Calculated properties

With PW91, we obtain for Ti₄AlSi₃ [I4/mmm] (remark: doubtful: it includes the strain energy of another functional's geometry) a formation energy of -0.48 eV/atom.
Calculations on a neutral As antisite on the Si site in FeSiAs [F4̄3m] (simulation box of 24 atoms) with GGA-PBEsol yield a density of states within about 0.4 eV of the Fermi level of 0.636 states/eV per atom.
As measured, bulk Si3N4 (amorphous) has a band gap of 5.0 eV (298 K). With HSE06@PBE, we obtain for a beta-Si₃N₄(0001) slab (slab thickness = 7.3 Å) a calculated band gap of 3.30 eV.
With PBE+D3(BJ), we obtain for a neutral P vacancy (site 5 of 6) in Ga5AlP6 [P3m1] (36-atom cell) (remark: doubtful: the moment doesn't fit the electron count, so bands are partly filled on this k-mesh) a net spin moment of the cell of 0.881 μB and a largest spin moment on one atom of 0.050 μB.
With GGA-PBEsol, we obtain for Zn₅S₂Se₂Te [Imm2] an electron effective mass of 0.11 m_e.
With r²SCAN, we obtain for LuAlB4 [Cmmm] a calculated band gap of 0.00 eV.
With PET-MAD-S 1.6 (machine-learned potential), we obtain for a chalcostibite CuSbS₂(010) slab (slab thickness = 3.8 Å) a surface energy of 0.22 J/m2.
Measurements on FeTe (P4/nmm) find an ordered moment of 2.3 μB (for Fe, approximate). Calculations on tetragonal FeTe with r²SCAN yield a density of states within about 0.4 eV of the Fermi level of 0.641 states/eV per atom, a spin polarisation near the Fermi level of 1.18 % and a largest spin moment on one atom of 2.715 μB.
With GGA-PBE, we obtain for Fe₂GaAs [P2₁] a density of states within about 0.2 eV of the Fermi level of 1.020 states/eV per atom.
With SevenNet-l3i5 (machine-learned potential), we obtain for a neutral O vacancy (next to 3 Ga and 1 Mg) in MgCdGa4O8 [F-43m] (28-atom cell, from the pure elements) a formation energy of 5.94 eV.
With PBE+D3(BJ), we obtain for a neutral vacancy on the Te sublattice (3-fold site) in Bi₂Te₃ [R3̄m] (simulation box of 35 atoms) a mean outward shift of the defect site's first shell of neighbours of -0.168 Å and a largest shift of a host atom of 0.203 Å.
With r2SCAN+rVV10, we obtain for the (001) surface of Ta2NbSi6 [C222] (13.2 Å film) (remark: doubtful: it includes the strain energy of another functional's geometry) a surface energy of 2.82 J/m2.
With GGA-PBEsol, we obtain for TiPtNiAl3 [Amm2] a volume of 13.9 Å³/atom.
In the lab, BN (cubic, F-43m) shows an electron affinity of -0.3 eV. Calculations on a sheet of rhombohedral BN (layer count 1) with r2SCAN+rVV10 yield an electron affinity of 0.86 eV.
Calculations on a Ruddlesden–Popper Cs₂CdCl₄(100) slab (slab thickness = 8.1 Å) with GGA-PBE yield a mean distance to the nearest neighbour of 2.863 Å, a distance between the film's outermost nuclei of 5.723 Å and a shortest distance between two atoms of 2.548 Å.
With r²SCAN, we obtain for a ZrSiSe(100) slab [P4/nmm] (slab thickness = 7.2 Å) an ionization potential of 4.85 eV.